Calculated properties

- β-Ga₂O₃ in No. 12, In–Mg complex (InGa–MgGa), charge 0, spin 1/2, on the Ga site with 6 O at a mean 2.00 Å and the Ga site with 6 O at a mean 2.00 Å, about C1 symmetry, nucleus: Ga with 6 O at 1.93 to 2.09 Å, 2.09 Å from the atom with the most spin: DD-PBE0 on HSE06 geometries quadrupole coupling eQVzz/h of ⁶⁹Ga 20.4 MHz, net spin on the atom (in its Voronoi cell) -0.006 electrons
- GaN, Ca–Sc complex (CaGa–ScGa), charge +1, spin 1, about Cs symmetry, nucleus: Ga with 4 N at 1.93 to 1.96 Å, 1.96 Å from the atom with the most spin, mean of 2 alike: PBEsol on HSE06 geometries quadrupole coupling eQVzz/h of ⁶⁹Ga 13.9 MHz, net spin on the atom (in its Voronoi cell) -0.002 electrons